First-principles data

crystal & symmetry & system & method & remark & γ$_{surf}$ [J m⁻²] \\
\hline
RhCoNiAl$_3$(11-20) slab & P3m1 & 6.1 Å thick & HSE06 & doubtful: it includes the strain energy of another functional's geometry & 1.95 \\